Calculated properties

[DFT (r2SCAN)] chalcopyrite ZnGeAs2 [I-42d], (001) surface, ending in half a plane of As over ZnGe, from the bulk band edges: ionization energy = 5.1 eV
[r²SCAN with HSE06 band edges] Be4Te3Se [P-4m2], Se-site vacancy: trap level Et − Ev (+/2+) = 1.36 eV, trap depth Ec − Et (+/2+) = 1.27 eV, trap level Et − Ev (0/+) = 1.56 eV, trap depth Ec − Et (0/+) = 1.07 eV, trap level Et − Ev (2-/0) = 2.12 eV, trap depth Ec − Et (2-/0) = 0.51 eV
[DFT (r2SCAN)] V4O9 [Pnma]: E_form = -2.6 eV per atom
[RPA+ on r²SCAN's orbitals] HfZrO4, interstitial Li diffusion, ordered ferroelectric, q=+1 (remark: this method missed its lab check): migration barrier along [1 0 0] = 1.17 eV
[r²SCAN with HSE06 band edges] Ba3NF3 [P2_1/m], Ba-site vacancy, crystallographic site 2e, x/a = 0.22, y/b = 0.25, z/c = 0.92 (remark: further charges may be stable): ZPL position for electron capture by a center of charge -1 = 1.52 eV, dFC (electron capture, initial charge state -1) = 0.62 eV, mean phonon energy ħω for electron capture at q = -1 = 31 meV, Huang–Rhys factor (lower bound) for electron capture in the -1 charge state = 20.2, classical NMP barrier (e⁻ capture, initial charge state -1) = 0.32 eV, emission maximum assuming radiative electron capture by a center of charge -1 = 0.90 eV
[DD-RSH-CAM] Sr3Al3Ge2SbO14 [P321], F on O's site, site 2d at 1/3 2/3 0.82: trap level Et − Ev (-/+) = 5.69 eV, trap depth Ec − Et (-/+) = 1.91 eV
[DFT (r2SCAN)] rutile TiO2 [P4_2/mnm], complex formed by an O-site vacancy and a H interstitial (remark: sensitive to the host's soft mode; v_O–H_i(+3) may not be converged): Eb ((V_O-H_i)^3+ from V_O^2+ + H_i^+, positive if bound) = -0.02 eV
[DFT (r2SCAN)] GaCrSnO6 [P4_2nm], (100) face, outermost layer 3 O, subsurface GaCrSn, from the bulk band edges: ionization energy = 7.1 eV